Simulation summary

Mg8Ir2Zn (C2/m)
functional: DFT-r2SCAN
ΔE_f: -0.2 eV/atom

orthorhombic YCu2Al5 (Immm, orthorhombic)
functional: DFT-r2SCAN
ΔE_f: -0.4 eV/atom

orthorhombic Cs2ZnSiO4 (Cmc21, orthorhombic)
functional: DFT-r2SCAN
ΔE_f: -2.3 eV/atom

hexagonal Y3Mg3Ir2Zn (P-62m, hexagonal)
functional: DFT-r2SCAN
ΔE_f: -0.6 eV/atom

tetragonal Ba2Au2Al6Ge3 (I4mm, tetragonal)
functional: DFT-r2SCAN
ΔE_f: -0.5 eV/atom

hexagonal Sr2Ag2BiAs (P-6m2, hexagonal)
functional: r2SCAN+rVV10
ΔE_f: -0.8 eV/atom

Y2Nb4Zn3C3 (C2/c)
functional: DFT-r2SCAN
ΔE_f: -0.5 eV/atom

monoclinic Er4Ni2InGe4 (C2/m, monoclinic)
functional: DFT-r2SCAN
ΔE_f: -0.9 eV/atom

RbLiBeCl4 (P21/m)
functional: DFT-r2SCAN
ΔE_f: -2.0 eV/atom

tetragonal Hf2NbCo (P4/mmm, tetragonal)
functional: DFT-r2SCAN
ΔE_f: -0.1 eV/atom

tetragonal LaMg2Zn2 (I4/mmm, tetragonal)
functional: DFT-r2SCAN
ΔE_f: -0.3 eV/atom

trigonal CdBiSb (P3m1, trigonal)
functional: r2SCAN+rVV10
ΔE_f: 0.1 eV/atom

rhombohedral LaSc2Cu2Ga2 (R-3m, rhombohedral)
functional: DFT-r2SCAN
ΔE_f: -0.5 eV/atom

hexagonal NbIrGa (P-62m, hexagonal)
functional: DFT-r2SCAN
ΔE_f: -0.6 eV/atom

tetragonal TaPd5Ag2 (I4/mmm, tetragonal)
functional: DFT-r2SCAN
ΔE_f: -0.3 eV/atom

Pd2PtAgAu4 (P4/mmm)
functional: DFT-r2SCAN
ΔE_f: -0.1 eV/atom